Calculated properties

RPBE on r²SCAN geometries predicts that In-for-W substitution in amorphous W39Si23N38 (mean of the per-site values) (remark: not checked against measurements; a learned potential made the glass; some hops differ from the host atom's; only 1 site gave a value; sites were chosen for an easy hop of the host's atom) has a vacancy-hop activation energy relative to W self-diffusion (migration barrier difference minus binding energy) of -0.72 eV.